Computed values

We ran B3LYP-D4/C-PCM on the second intermediate in the aqueous cleavage of the Si-O bond of Si(CH3)(OH)2-OSiH3 (a cluster model of a low-k organosilicate) by H2O2 (keeping its O-O bond) (3 further explicit waters, etchant at 1 mol/L, associative path; at this point: adduct) and found that its silicon–oxygen separation along the bond to the leaving group is 2.010 Å.
We ran B3LYP-D4/C-PCM on the first transition state in the aqueous cleavage of the Si-O bond of Si(OH)3-OH by HF2⁻ (4 further explicit waters, etchant at 1 mol/L, associative path; at this point: Si-F forms and H transfer) and found that its silicon–oxygen separation along the bond to the leaving group is 1.660 Å, its abs(ν_imag) is 188 cm^-1, its internuclear distance of the nascent Si–F bond is 2.197 Å and its angle between the forming bond and the leaving-group bond is 84 degrees.
We ran B3LYP-D4/C-PCM on the first intermediate in the aqueous cleavage of the Si-O bond of Si(C6H5)(OH)2-OSiH3 (a cluster model of a low-k film or a silane's monolayer) by HF (3 further explicit waters, etchant at 1 mol/L, associative path; at this point: adduct) and found that its silicon–oxygen separation along the bond to the leaving group is 1.805 Å, its length of the new Si-F bond is 1.758 Å and its new bond–leaving group bond angle is 176 degrees.
When the first transition state in the aqueous cleavage of the Si-O bond of Si(OH)3-OH by acid hydrolysis with H3O⁺ (4 further explicit waters, etchant at 1 mol/L, associative path; at this point: Si-O forms and H transfer) is calculated with B3LYP-D4/C-PCM, the silicon–oxygen separation along the bond to the leaving group is 1.755 Å, the abs(ν_imag) is 482 cm^-1, the internuclear distance of the nascent Si–O bond is 2.196 Å and the angle between the forming bond and the leaving-group bond is 177 degrees.
When the second intermediate in the aqueous cleavage of the Si-O bond of SiF3-OGa(OH)2(H2O) (a cluster model of a silicate of Ga) by HF2⁻ (3 further explicit waters, etchant at 1 mol/L, associative path; at this point: adduct) is calculated with B3LYP-D4/C-PCM, the silicon–oxygen separation along the bond to the leaving group is 1.686 Å.
We ran B3LYP-D4/C-PCM on the fifth transition state in the aqueous cleavage of the Si-O bond of SiF3-OSn(OH)3 (a cluster model of a silicate of Sn) by OH⁻ (3 further explicit waters, etchant at 1 mol/L, associative path; at this point: Si-O breaks) and found that its silicon–oxygen separation along the bond to the leaving group is 2.973 Å and its abs(ν_imag) is 59 cm^-1.
When the fourth transition state in the aqueous cleavage of the Si-O bond of SiF₃-OSiH₃ (a cluster model of SiO₂) by OH⁻ (6 further explicit waters, etchant at 1 mol/L, associative path; at this point: H transfer) is calculated with B3LYP-D4/C-PCM, the silicon–oxygen separation along the bond to the leaving group is 1.861 Å and the abs(ν_imag) is 577 cm^-1.
When the first transition state for wet HF cleavage of the Si-O bond in Si(CH₃)F₂-OSiH₃, a low-k organosilicate cluster model, in water (3 further explicit waters, etchant at 1 mol/L, associative path; at this point: Si-F forms and 2 H transfers) is calculated with B3LYP-D4/C-PCM, the silicon–oxygen separation along the bond to the leaving group is 1.643 Å, the abs(ν_imag) is 215 cm^-1, the internuclear distance of the nascent Si–F bond is 2.218 Å and the angle between the forming bond and the leaving-group bond is 82 degrees.